Simulation summary

## orthorhombic AuLiCl2 (I222, #23)
HSE06 hybrid DFT results
computed least direct gap: 3.67 eV
density: 4.47 g/cm³
energy above competing phases: 33 meV/atom